DFT results

| formula | space group | system | experiment | method | result |
|---|---|---|---|---|---|
| orthorhombic PtBe2 | Fddd | - | - | r²SCAN | ρ 11.35 g/cm³; ΔE vs. competing phases -31 meV per atom; cohesion energy 5.07 eV/atom; DOS at E_F 0.14 per eV per atom |
| cubic MnFe2Co | F-43m | - | - | r²SCAN | ρ 7.81 g/cm³; ΔE vs. competing phases 159 meV per atom; cohesion energy 4.32 eV/atom; DOS at E_F 0.94 per eV per atom |
| Nb3Se2 | I4/mmm | - | - | phonons alone in r2SCAN, at 300 K | electron MFP at 300 K (r²SCAN, incl. SOC correction if any) 7.9 nm; electron-phonon resistivity ρ_e-ph at T = 300 K 27.54 μΩ-cm |
| Na2Sb4O11 | R-3c | - | - | HSE06 | calculated E_g^dir 2.94 eV; ρ 5.91 g/cm³; ΔE vs. competing phases 27 meV per atom |
| SrBi2O4 | C2/m | - | density 7.392 g/cm³ (from XRD lattice parameters) | r2SCAN+rVV10 | ρ 7.61 g/cm³; ΔE vs. competing phases -24 meV per atom; cohesion energy 4.54 eV/atom |
| V4AlC3 MAX phase | P63/mmc | (10-12) surface | - | r²SCAN | specific surface energy 2.37 J m-2 |
| CdZn2Se3 | Cc | - | - | r2SCAN+rVV10 | r2SCAN-BTE phonon thermal conductivity at 300 K, maximised over all directions 6.24 W/(m·K) |
| tetragonal KSn | I41/acd | temperature: 600, carriers: holes, doping: 19 | - | r²SCAN | longitudinal modulus used as AMSET input 27 GPa |
| hexagonal CaZn5 | P6/mmm | - | - | r²SCAN | ρ 5.97 g/cm³; ΔE vs. competing phases -20 meV per atom; cohesion energy 1.83 eV/atom; DOS at E_F 0.31 per eV per atom |
| tetragonal In4As3Te | I-42m | - | - | r2SCAN+rVV10 | energy width ΔE of the transparent range above the lowest plasmon resonance 0.87 eV; energy width of the hyperbolic regime 0.00 eV; C* 9; L* colour parameter 62; a* -4; yellowness (b*) -8 |
| rocksalt lanthanum monotelluride | - | - | - | r2SCAN+rVV10 | current spin polarization (I_maj − I_min)/(I_maj + I_min) 0.00 %; v_F (rms) 6.81 10⁵ m/s; lowest Drude plasma frequency in any crystal direction 5.08 eV; resistivity–mean free path product 14.0 10⁻¹⁶ Ω m²; ρ × λ (best axis) 14.0 10⁻¹⁶ Ω m²; resistivity × electron MFP, worst axis 14.0 10⁻¹⁶ Ω m² |
| ZrWO4 | I41/amd | - | - | derived from Berry phases for the Born charges (r2SCAN+U) | largest principal component of the Born dynamical charge on tungsten 4.99 e |
| monoclinic lithium hexatitanate (Li2Ti6O13) | C2/m | - | - | r2SCANh, of the electrons alone, at long wavelengths | optical anisotropy Δn 0.238; refr. index 2.090 |
| orthorhombic SrCdSnSe4 | Ama2 | - | SrCdSnSe4 (orthorhombic): density 5.196 g/cm³ (calculated from X-ray cell) | r2SCAN+rVV10 | ρ 5.17 g/cm³; ΔE vs. competing phases -2 meV per atom; cohesion energy 3.59 eV/atom |
| orthorhombic Ti3PN | Cmcm | - | - | r²SCAN | minimum over directions of the phonon-limited resistivity ρ at 300 K (r2SCAN, with SOC correction if any) 25.74 μΩ-cm |
| orthorhombic KSr2TaO5 | Immm | - | - | r²SCAN | calculated bandgap 3.91 eV |